Calculated properties

r²SCAN run on Ga₂Sr₃O₆ (R3̄c, no. 167) (remark: doubtful) finished: hole mass (harmonic mean over directions) = 3.554 m_e
rVV10 run on RhC6N6H3 (P-31m) (remark: doubtful: it relaxed to a cell whose proportions differ from the given one's by over 8%) finished: hole mass (harmonic mean over directions) = 3.011 m_e
HSE run on Rb₂TeSeS₄ (P1, no. 1), +2.4% uniaxial deformation along [001] (remark: doubtful) finished: hole mass (harmonic mean over directions) = 1.677 m_e
LAK run on Ti₂HfSiC₄ (P3m1, no. 156) finished: hole mass (harmonic mean over directions) = 1.550 m_e